Q: What does PBEsol against the same mixture give for ordered K0.5Na0.5Cl (Imma, #74) (compare: mixture)?
A: The PBEsol energy relative to the mixture of competing phases is 32 meV per atom.

Task: estimate the PBEsol against the same mixture result for Ni3CdInS2 (R-3m) (compare: mixture).
Answer: PBEsol energy relative to the mixture of competing phases -17 meV per atom

Q: What does PBEsol against the same mixture give for RhIr3B (P3m1, #156) (compare: mixture)?
A: The PBEsol energy relative to the mixture of competing phases is 67 meV per atom.

Task: estimate the PBEsol against the same mixture result for CaY2C6 (C2/m, #12) (compare: mixture).
Answer: PBEsol energy relative to the mixture of competing phases 111 meV per atom

Task: estimate the PBEsol against the same mixture result for Cs2SnGeBr6 (P21/m) (compare: mixture).
Answer: PBEsol energy relative to the mixture of competing phases -17 meV per atom

Q: What does PBEsol against the same mixture give for CuBe2BS4 (I-4, #82) (compare: mixture)?
A: The PBEsol energy relative to the mixture of competing phases is 35 meV per atom.

Task: estimate the PBEsol against the same mixture result for TaVH3 (Cmme, #67) (compare: mixture).
Answer: PBEsol energy relative to the mixture of competing phases 71 meV per atom

Q: What does PBEsol against the same mixture give for NaLiMg2Cl6 (R3, #146) (compare: mixture)?
A: The PBEsol energy relative to the mixture of competing phases is 33 meV per atom.